DFT results

Ta2TiSi2C5 (P3m1)
functional: PET-MAD-S 1.6 (machine-learned potential)
remark: without LO-TO splitting
highest phonon wavenumber at q = 0 (without LO–TO splitting): 831 cm⁻¹

TlRb3Cl4 (I4/mmm)
functional: rev-vdW-DF2
remark: without LO-TO splitting
highest phonon wavenumber at q = 0 (without LO–TO splitting): 139 cm⁻¹

Nb4GaC2P (P-6m2)
functional: PBEsol
remark: without LO-TO splitting
highest phonon wavenumber at q = 0 (without LO–TO splitting): 638 cm⁻¹

Sn3ZnPb2Se6 (C2/m), on the lattice of Pb2CdSn3Se6
functional: r²SCAN
remark: without LO-TO splitting
highest phonon wavenumber at q = 0 (without LO–TO splitting): 250 cm⁻¹

ω-iron (P6/mmm)
functional: BLYP
remark: without LO-TO splitting
highest phonon wavenumber at q = 0 (without LO–TO splitting): 220 cm⁻¹

GaPdZrLi (F-43m)
functional: PBEsol
remark: without LO-TO splitting
highest phonon wavenumber at q = 0 (without LO–TO splitting): 397 cm⁻¹

manganese tetraboride (MnB4) (Pnnm)
functional: SevenNet-0 (machine-learned potential)
remark: without LO-TO splitting
highest phonon wavenumber at q = 0 (without LO–TO splitting): 1054 cm⁻¹

TaRb2FrO4 (I-42m), -2% biaxial strain in the (001) plane
functional: PBEsol
remark: without LO-TO splitting
highest phonon wavenumber at q = 0 (without LO–TO splitting): 821 cm⁻¹

Ag4MgCa (F-43m)
functional: PBEsol
remark: without LO-TO splitting
highest phonon wavenumber at q = 0 (without LO–TO splitting): 234 cm⁻¹

PbRhMnTi (F-43m)
functional: HISS
remark: without LO-TO splitting
highest phonon wavenumber at q = 0 (without LO–TO splitting): 251 cm⁻¹

Sn4S5 (I4/m)
functional: LDA
remark: without LO-TO splitting
highest phonon wavenumber at q = 0 (without LO–TO splitting): 212 cm⁻¹

MoHf4 (I4/m)
functional: r²SCAN
remark: without LO-TO splitting
highest phonon wavenumber at q = 0 (without LO–TO splitting): 195 cm⁻¹